Compound, Case, Theory, Remark, Average bond length d_avg between surface OH and its 5 coordinating cations [Å], Average Bader charge on surface OH groups coordinated to 5 metal atoms [e], Mean surface M–(μ_1-H2O) distance [Å], ⟨q_Bader⟩ of μ_1-H2O at the surface [e]
free-standing 4-cation-layer (10-10) slab of hexagonal P-3m1 La2O3, "indexed using lattice parameters 3.9, 3.9 and 6.1 Å, 2×1 simulation cell, 5 H2O per 48 Å² added to each of the two surfaces", r2SCAN+rVV10, not checked against measurements, 2.73, -0.77, 2.73, -0.03